{"compound": "near-interfacial V_O in an amorphous Al2O3/InGaZnO4 bilayer, both layers amorphous", "system": "1.4 Å into the amorphous Al2O3 from interface 2, total charge +1, reaction: H in the O vacancy → the vacancy + H on a nearby anion", "method": "HISS", "remark": "one path at one site in one model; may include a change elsewhere in the stack; the products have a lower arrangement; not checked against measurements", "total-energy change from initial to final state [eV]": 1.32}